Computed values

Within SOGGA, ZnSiO3 in No. 51 is found to have an electron effective mass of 0.39 m_e.